compound; space group; functional; remark; top optical phonon [cm⁻¹]
Ir3Co4; P-1, triclinic; PBEsol; without LO-TO splitting; 268
Au4In2Sb; R-3m, rhombohedral; PBEsol; without LO-TO splitting; 155
RuBiO4; P21/c; MACE-MPA-0 (machine-learned potential); without LO-TO splitting; 600
Ga2GeBi; I-42d, tetragonal; PBEsol; without LO-TO splitting; 237
Hg2SiS4; I-42m, tetragonal; PET-OMat-S (machine-learned potential); without LO-TO splitting; 496
TiMo8; C2/m; PBEsol; without LO-TO splitting; 291
BaCaHgBi2; Cmc21, orthorhombic; SevenNet-l3i5 (machine-learned potential); without LO-TO splitting; 152
mu-phase Ta7Ni6; -; EAM (force field); without LO-TO splitting; 337
AcCN2F; P21/m, monoclinic; SevenNet-0 (machine-learned potential); without LO-TO splitting; 1909
WPtNi2; I-4m2, tetragonal; EAM (force field); without LO-TO splitting; 255
PdNi2; P-3m1; PBEsol; without LO-TO splitting; 296
IrNiSe4; C2/m, monoclinic; rVV10; without LO-TO splitting; 237
Fe3Co2Ni2; R3m, rhombohedral; MEAM (force field); without LO-TO splitting; 294
RbInP; C2/m; MACE-MPA-0 (machine-learned potential); without LO-TO splitting; 242
Mg2Pd3Zn4; C2/m; PET-OMat-S (machine-learned potential); without LO-TO splitting; 274
FeCoPt2; Pmmm, orthorhombic; EAM (force field); without LO-TO splitting; 240
IrPd3As8; R-3; PET-MAD-S 1.6 (machine-learned potential); without LO-TO splitting; 272
BeZnS2; Cm, monoclinic; PET-OMat-S (machine-learned potential); without LO-TO splitting; 553
Ir2Rh3; P21/m, monoclinic; PBEsol; without LO-TO splitting; 230
TiCo3Al2; P4/mmm; MACE-MPA-0 (machine-learned potential); without LO-TO splitting; 365
Mn8Co; I4/mmm, tetragonal; r²SCAN; "not the ground state; doubtful; without LO-TO splitting"; 281
Ag3Cu; P-6m2, hexagonal; PBEsol; without LO-TO splitting; 203
CrNi5; P4/mmm; PBEsol; without LO-TO splitting; 306
Nb2IrCo3; P63/mmc, hexagonal; MACE-MPA-0 (machine-learned potential); without LO-TO splitting; 290